r2SCAN run on GeSn2N4 (P21/m) (remark: doubtful) finished: hole mass (harmonic mean over directions) = 5.126 m_e
SevenNet-l3i5 (machine-learned potential) run on YScN₂ (P4/mmm, No. 123) finished: shear modulus (Hill average) = 116.6 GPa, Young's modulus (Hill average) = 286.4 GPa, elastic constant C11 = 331.9 GPa, elastic constant C12 = 90.14 GPa, elastic constant C13 = 101.3 GPa, elastic constant C33 = 331.6 GPa
LDA run on 1T-Nb2CS2 (P-3m1), sheet, 2 layers finished: cleavage energy = 0.23 J/m2
r2SCAN run on GeSiN₂O(001) surface (P2₁, No. 4), film thickness 9.6 Å finished: ionization energy = 6.75 eV